Calculated properties

In2Ga5P6Sb (R3m), in the In2Ga5As6Sb lattice | DFT (PBEsol) | lowest optical phonon at the zone centre (negative if imaginary) 33.93 cm⁻¹
InGa3As2Sb2 (Amm2), at 4 GPa | DFT (PBEsol) | lowest optical phonon at the zone centre (negative if imaginary) 29.29 cm⁻¹
CsBaF3 (R3c) | PET-MAD-S 1.6 (machine-learned potential) | lowest optical phonon at the zone centre (negative if imaginary) 41.47 cm⁻¹
kesterite Ag2ZnSiSe4 | PET-OMAD-S (machine-learned potential) | lowest optical phonon at the zone centre (negative if imaginary) 27.03 cm⁻¹ | mean lattice thermal conductivity at 300 K 0.739 W/(m K) | lattice thermal conductivity across the c axis at 300 K 0.762 W/(m K) | lattice thermal conductivity along the c axis at 300 K 0.694 W/(m K) | mean lattice thermal conductivity at 300 K with a single isotope of each element 0.744 W/(m K)
Li2ZnSnTe4 (I-42m) | DFT (PBEsol) | lowest optical phonon at the zone centre (negative if imaginary) 43.88 cm⁻¹ | mean lattice thermal conductivity at 300 K 4.237 W/(m K) | lattice thermal conductivity across the c axis at 300 K 5.238 W/(m K) | mean lattice thermal conductivity at 300 K with a single isotope of each element 4.344 W/(m K)
LaAuGa2 (R-3m) | DFT (PBEsol) | lowest optical phonon at the zone centre (negative if imaginary) 74.65 cm⁻¹ | resistivity from phonons at 300 K (in the basal plane) 26.51 μΩ cm | resistivity from phonons at 300 K (along c) 45.40 μΩ cm | electron-phonon coupling constant λ 0.515 | electrons' mean free path at 300 K 5.351 nm
CdSb2 (I4_122), under biaxial strain of +1.5% in the (110) plane, other dimensions fixed | MACE-MPA-0 (machine-learned potential) | lowest optical phonon at the zone centre (negative if imaginary) 28.63 cm⁻¹
Ga4C3 (R-3m), +1.6% biaxial strain in the (0001) plane | PET-OMat-S (machine-learned potential) | lowest optical phonon at the zone centre (negative if imaginary) 85.32 cm⁻¹
Cd4Zn3S6Se (R3m), +0.5% biaxial strain in the (0001) plane | Stillinger-Weber (force field) | lowest optical phonon at the zone centre (negative if imaginary) 35.30 cm⁻¹
MoPt4 (I4/m), under biaxial strain of +1% in the (001) plane, other dimensions fixed | r2SCAN meta-GGA | lowest optical phonon at the zone centre (negative if imaginary) 106.0 cm⁻¹
HfPdNiAl (F-43m) | DFT (PBEsol) | lowest optical phonon at the zone centre (negative if imaginary) 92.32 cm⁻¹
LaTaSi3 (P63/mmc) | PET-OMAD-S (machine-learned potential) | lowest optical phonon at the zone centre (negative if imaginary) 83.14 cm⁻¹